First-principles data

dissociative electron ionisation of an isolated IrO₂F₂ molecule into IrO₂F⁺, atomic fluorine and 2 outgoing electrons by PBE0-D3(BJ)//ωB97X-D3(BJ) (remark: not checked against measurements) → 0 K thermochemical limit for the reaction 12.99 eV
SiGe [F-43m], recoiling Ge atom, bonded to 4 Si, 144-atom cell at 0 K, kicked about 3° off [111], 68° from pointing at a bonded neighbour, on a line that passes 2.1 Å from the Si atom 4.1 Å ahead, one trajectory after a recoil of 13.1 eV by HSE06 on r²SCAN geometries (remark: not checked against measurements) → excess energy of the relaxed damaged cell over the undamaged cell 7.29 eV
an isolated pair of neutral Cr and Cu atoms, lowest electronic state found, positive if the Cu end is positive by scalar-relativistic r²SCAN → dipole at 0.6 Å internuclear separation -0.67 D, dipole at 0.7 Å internuclear separation -3.18 D, dipole at 0.8 Å internuclear separation -3.70 D, dipole at 0.9 Å internuclear separation -4.08 D, dipole at 1 Å internuclear separation -4.15 D, dipole at 1.1 Å internuclear separation -3.88 D
w-AlN(0001) capacitor with VO₂-terminated SrVO₃(001) electrodes under short-circuit boundary conditions, 8 cation planes thick, cubic perovskite SrVO3 strained to fit the film, abrupt single-domain model, at the interface that the polarization points away from by r²SCAN+rVV10 (remark: not checked against measurements; an electrode reconstructed) → surface density of contacts between the film's N and the electrode's V 12.0 per nm², minimum distance between N in the film and V in the electrode 1.86 Å, avg. contact length, film N to electrode V 2.23 Å, surface density of contacts between the film's Al and the electrode's V 13.3 per nm², minimum distance between Al in the film and V in the electrode 2.71 Å, avg. contact length, film Al to electrode V 2.89 Å
S adsorbed on clean NiAl(110), coverage 8.7 nm⁻², removal of one surface atom as Ni(g), periodic surface cell, 0.92 nm² in area by RPBE//r²SCAN+rVV10 (remark: not checked against measurements; a rebuilt layer, which a real surface needn't reach; an upper bound) → removal energy at the easiest site found, with any ligands taken from the surface 4.47 eV
ZrO₂ [Pca2₁], titanium-for-zirconium substitution by r²SCAN with HSE06 band edges (remark: less sure for a partly filled d or f shell; the carriers may be the host's own; a charge may not be stable; the host's gap may be too narrow; this method missed its lab check) → (2+/0) CTL above the VBM 0.88 eV, (2+/0) CTL below the CBM 4.62 eV
a-Al₂O₃ with a surface OH coverage of 7.2 per nm², reaction [C2H3O2]* + MoCl5 → Cl* + [C2H3O2]MoCl4* at a full inhibitor layer of acetic acid (bound by AcOH + OH* → C2H3O2* + H2O; 5.4 per nm²), 1.11 nm² of surface per supercell by r²SCAN+rVV10 (remark: an unconfirmed saddle; one patch of a glass that a learned potential made; other bonds change too; the reference layer relaxed to a lower form; the slab has a lower form) → Bader partial charge on the reacting Al atom in the transition-state structure 2.58 e, Bader partial charge on the reacting O atom in the transition-state structure -1.27 e, Bader partial charge on the reacting Mo atom in the transition-state structure 2.22 e, Bader partial charge on the reacting Cl atom in the transition-state structure -0.77 e
Ni₃Si [Pm3̄m], C trapped at a vacancy of Ni, C in 5-fold Ni coordination by r²SCAN → net Bader charge of carbon -0.67 e, volume of the C atom's Bader basin 7.9 Å3
amorphous In-Zn oxide (In:Zn = 5:1), O atom (bonded to 4 In; 2.39 Å from the defect) at an O vacancy holding one H (charge +1; as H on metal; the missing O was bonded to 4 In; nearest metals In at 2.2 Å, In at 2.3 Å, In at 2.5 Å, In at 2.7 Å and Zn at 2.9 Å) by HSE06 on r²SCAN geometries (remark: such values missed their lab check; a learned potential made the glass) → C_Q (e²qQ/h) of ¹⁷O 2.52 MHz
an isolated pair of neutral Na and Xe atoms, lowest electronic state found, spin-unrestricted by scalar-relativistic r²SCAN → ⟨S^2⟩ at 1.2 Å separation 0.75, ⟨S^2⟩ at 1.3 Å separation 0.75, ⟨S^2⟩ at 1.4 Å separation 0.75, ⟨S^2⟩ at 1.5 Å separation 0.75, ⟨S^2⟩ at 1.6 Å separation 0.75, ⟨S^2⟩ at 1.8 Å separation 0.75
gas-phase reaction SiPh(NMe2)3 → Si(NMe2)3 + Ph by r²SCAN-D4//PBE0-D3(BJ) (remark: not checked against measurements) → bond dissociation energy at 298 K (as an enthalpy) 392.4 kJ/mol
Si(111), H-capped at every top Si atom, with Br in place of 7.8 H per nm², periodic surface cell, 1.15 nm² in area by r²SCAN+rVV10 (remark: this method missed its lab check on level shifts) → slab VBM vs. vacuum -5.58 eV, LUMO level of the slab relative to vacuum -4.42 eV